Simulation summary

amorphous In-Ga-O with In:Ga = 1:5, Ga atom (with a share of the trapped electrons; neighbours O at 1.84, 1.90 and 1.91 Å; nearest metal Ga at 2.47 Å; 1.73 Å from the defect) at an O vacancy (charge 0; the missing O was bonded to 3 Ga; nearest metals Ga at 1.4 Å, Ga at 1.7 Å, Ga at 2.1 Å, Ga at 3.1 Å and Ga at 3.6 Å) / DFT (r2SCAN) (remark: such values missed their lab check; a learned potential made the glass; the sign means little, as η is near 1) / ⁷¹Ga quadrupole coupling C_Q (eQV_zz/h) 20.9 MHz / asymmetry parameter η of the electric field gradient tensor 0.93
Ga₂O₃ with an amorphous structure, Ga atom (bonded to 5 O; 3.13 Å from the defect) at an O vacancy holding two H (charge +2; as one H on metal and a hydroxyl; the missing O was bonded to 3 Ga; nearest metals Ga at 1.8 Å, Ga at 1.8 Å, Ga at 2.3 Å, Ga at 2.9 Å and Ga at 3.3 Å) / HSE06 on r2SCAN geometries (remark: such values missed their lab check; a learned potential made the glass) / ⁷¹Ga quadrupole coupling C_Q (eQV_zz/h) -18.5 MHz
amorphous In-Ga oxide (In:Ga = 1:1), Ga atom (bonded to 4 O; 3.19 Å from the defect) at an O vacancy with one H 2.5 Å away (charge -1; as H on metal; the missing O was bonded to 3 In; the metals nearest to the vacant site are In at 1.6 Å, In at 1.9 Å, In at 2.2 Å, Ga at 3.2 Å and In at 3.5 Å) / HSE06 on r2SCAN geometries (remark: such values missed their lab check; a learned potential made the glass; metals trap two of the electrons, and in HSE06 such forms are almost never as stable as charge +1) / ⁷¹Ga quadrupole coupling C_Q (eQV_zz/h) 20.3 MHz
amorphous Ga-Zn-O with Ga:Zn = 5:1, Ga atom (bonded to 5 O; 2.10 Å from the defect) at an O vacancy (charge 0; the missing O was bonded to 3 Ga; nearest metals Ga at 1.6 Å, Ga at 1.7 Å, Ga at 2.1 Å, Zn at 2.8 Å and Ga at 3.0 Å) / DFT (r2SCAN) (remark: such values missed their lab check; a learned potential made the glass) / ⁷¹Ga quadrupole coupling C_Q (eQV_zz/h) 9.6 MHz / asymmetry parameter η of the electric field gradient tensor 0.49
amorphous phase of In-Ga-Zn-O with 2:3:1 cation stoichiometry, Ga atom (bonded to 5 O; to 4 O without the defect; 2.54 Å from the defect) at interstitial H (charge -1; as a hydroxyl; nearest metals Ga at 2.5 Å, In at 2.6 Å, In at 2.7 Å, In at 3.0 Å and In at 3.2 Å) / HSE06 on r2SCAN geometries (remark: such values missed their lab check; a learned potential made the glass; it may ionize in a larger cell; metals trap two of the electrons, and in HSE06 such forms are almost never as stable as charge +1) / ⁷¹Ga quadrupole coupling C_Q (eQV_zz/h) 24.5 MHz
amorphous In-Ga-Zn oxide (In:Ga:Zn = 1:4:1), Ga atom (bonded to 6 O; to 5 O without the defect; 2.51 Å from the defect) at interstitial H (charge -1; as a hydroxyl; nearest metals Zn at 2.4 Å, Ga at 2.4 Å, Ga at 2.4 Å, Ga at 2.5 Å and Ga at 2.7 Å) / DFT (r2SCAN) (remark: such values missed their lab check; a learned potential made the glass; metals trap two of the electrons, and in HSE06 such forms are almost never as stable as charge +1; includes a lasting rearrangement of the glass) / ⁷¹Ga quadrupole coupling C_Q (eQV_zz/h) -17.7 MHz / asymmetry parameter η of the electric field gradient tensor 0.73
amorphous In-Ga-O with In:Ga = 1:2, Ga atom (bonded to 5 O at 1.87 to 2.03 Å), quenched, defect-free, sample ID 7 / r2SCAN with semicore states (remark: such values missed their lab check; a learned potential made the glass) / ⁷¹Ga quadrupole coupling C_Q (eQV_zz/h) 12.4 MHz
amorphous Ga-Zn-O with Ga:Zn = 2:1, Ga atom (bonded to 4 O at 1.80 to 1.88 Å), quenched, defect-free, sample ID 8 / r2SCAN with semicore states (remark: such values missed their lab check; a learned potential made the glass) / ⁷¹Ga quadrupole coupling C_Q (eQV_zz/h) -20.4 MHz
amorphous Ga-Zn-O with Ga:Zn = 1:1, Ga atom (bonded to 4 O; 3.83 Å from the defect) at an O vacancy holding two H (charge +2; as one H on metal and a hydroxyl; the missing O was bonded to 1 Ga and 2 Zn; nearest metals Ga at 1.7 Å, Zn at 2.1 Å, Zn at 2.1 Å, Zn at 2.9 Å and Zn at 3.8 Å) / LAK on r2SCAN geometries (remark: such values missed their lab check; a learned potential made the glass) / ⁷¹Ga quadrupole coupling C_Q (eQV_zz/h) -13.9 MHz
amorphous In-Ga-Zn oxide (In:Ga:Zn = 1:2:1), Ga atom (bonded to 5 O at 1.88 to 2.01 Å), defect-free, quenched sample 8 / r2SCAN with semicore states (remark: such values missed their lab check; a learned potential made the glass; the sign means little, as η is near 1) / ⁷¹Ga quadrupole coupling C_Q (eQV_zz/h) 11.3 MHz
amorphous In-Ga-O with In:Ga = 2:1, Ga atom (bonded to 5 O; to 4 O without the defect; 3.54 Å from the defect) at an O vacancy with one H 2.6 Å away (charge -1; as H on metal; the missing O was bonded to 3 In and 1 Ga; the metals nearest to the vacant site are In at 1.7 Å, Ga at 2.2 Å, In at 2.2 Å, Ga at 2.5 Å and Ga at 3.5 Å) / LAK on r2SCAN geometries (remark: such values missed their lab check; a learned potential made the glass; metals trap two of the electrons, and in HSE06 such forms are almost never as stable as charge +1) / ⁷¹Ga quadrupole coupling C_Q (eQV_zz/h) -17.6 MHz
amorphous In-Ga-Zn oxide (In:Ga:Zn = 3:2:1), Ga atom (bonded to 5 O at 1.87 to 2.05 Å), defect-free, quenched sample 7 / r2SCAN with semicore states (remark: such values missed their lab check; a learned potential made the glass) / ⁷¹Ga quadrupole coupling C_Q (eQV_zz/h) -16.3 MHz
amorphous Ga-Zn oxide (Ga:Zn = 1:2), Ga atom (bonded to 4 O; 3.92 Å from the defect) at an O vacancy holding one H (charge +1; as H on metal; the missing O was bonded to 1 Ga and 2 Zn; nearest metals Ga at 1.7 Å, Zn at 1.9 Å, Zn at 3.3 Å, Zn at 3.3 Å and Ga at 3.3 Å) / DFT (r2SCAN) (remark: such values missed their lab check; a learned potential made the glass) / ⁷¹Ga quadrupole coupling C_Q (eQV_zz/h) -10.8 MHz / asymmetry parameter η of the electric field gradient tensor 0.76